Computed values

Q: What does binary-encounter-Bethe (BEB) theory on G0W0 levels//ωB97X-D3(BJ) give for gaseous Pt(MeCp)Me (name: methyl(methylcyclopentadienyl)platinum) (remark: not checked against measurements; a ground state's spin is unsure)?
A: The maximum total electron-impact ionization cross section is 27.0 Å² and the electron energy E_max at peak ionization cross section is 70 eV.

Q: What does binary-encounter-Bethe (BEB) theory on G0W0 levels//ωB97X-D3(BJ) give for gaseous butyrolactone (name: γ-butyrolactone) (remark: this method missed its lab check)?
A: The maximum total electron-impact ionization cross section is 12.3 Å².

Q: What does binary-encounter-Bethe (BEB) theory on Hartree-Fock orbitals with an ωB97M-V threshold give for gaseous SnHMe (name: hydrido(methyl)tin) (remark: this method missed its lab check)?
A: The maximum total electron-impact ionization cross section is 8.24 Å².

Task: estimate the binary-encounter-Bethe (BEB) theory on G0W0 levels//ωB97X-D3(BJ) result for gaseous Mo(dmae)2 (name: bis(2-dimethylaminoethoxo)molybdenum) (remark: not checked against measurements; a ground state's spin is unsure).
Answer: maximum total electron-impact ionization cross section 40.7 Å² and electron energy E_max at peak ionization cross section 74 eV

Q: What does binary-encounter-Bethe (BEB) theory on G0W0 levels//ωB97X-D3(BJ) give for gaseous Ge(NH2)(dmamp) (name: amido(1-dimethylamino-2-methyl-2-propoxo)germanium) (remark: this method missed its lab check)?
A: The maximum total electron-impact ionization cross section is 28.4 Å².

Q: What does binary-encounter-Bethe (BEB) theory on G0W0 levels//ωB97X-D3(BJ) give for gaseous In(CF3)3 (name: tris(trifluoromethyl)indium) (remark: this method missed its lab check)?
A: The maximum total electron-impact ionization cross section is 18.6 Å².

Task: estimate the binary-encounter-Bethe (BEB) theory on Hartree-Fock orbitals with an ωB97M-V threshold result for gaseous SiFClBr (name: bromochlorofluorosilyl radical) (remark: this method missed its lab check).
Answer: maximum total electron-impact ionization cross section 10.1 Å²

Task: estimate the binary-encounter-Bethe (BEB) theory on G0W0 levels//ωB97X-D3(BJ) result for gaseous SiH3Cl (name: chlorosilane) (remark: this method missed its lab check).
Answer: maximum total electron-impact ionization cross section 7.80 Å²

Q: What does binary-encounter-Bethe (BEB) theory on Hartree-Fock orbitals with an ωB97M-V threshold give for gaseous GaMe2Ph (name: dimethyl(phenyl)gallium) (remark: this method missed its lab check)?
A: The maximum total electron-impact ionization cross section is 21.4 Å².

Task: estimate the binary-encounter-Bethe (BEB) theory on Hartree-Fock orbitals with an ωB97M-V threshold result for gaseous SiMe4 (name: tetramethylsilane) (remark: this method missed its lab check).
Answer: maximum total electron-impact ionization cross section 15.5 Å²

Q: What does binary-encounter-Bethe (BEB) theory on Hartree-Fock orbitals with an ωB97M-V threshold give for gaseous POI2 (name: diiodooxophosphorus) (remark: this method missed its lab check)?
A: The maximum total electron-impact ionization cross section is 13.6 Å².

Q: What does binary-encounter-Bethe (BEB) theory on G0W0 levels//ωB97X-D3(BJ) give for gaseous MoMeCl3 (name: trichloro(methyl)molybdenum) (remark: not checked against measurements)?
A: The maximum total electron-impact ionization cross section is 18.6 Å² and the electron energy E_max at peak ionization cross section is 70 eV.

Task: estimate the binary-encounter-Bethe (BEB) theory on G0W0 levels//ωB97X-D3(BJ) result for gaseous CuCp(OH) (name: (cyclopentadienyl)(hydroxo)copper) (remark: not checked against measurements).
Answer: maximum total electron-impact ionization cross section 16.6 Å² and electron energy E_max at peak ionization cross section 89 eV

Q: What does binary-encounter-Bethe (BEB) theory on Hartree-Fock orbitals with an ωB97M-V threshold give for gaseous ZnMe2(NMe3) (name: dimethyl(trimethylamine)zinc) (remark: this method missed its lab check)?
A: The maximum total electron-impact ionization cross section is 19.3 Å².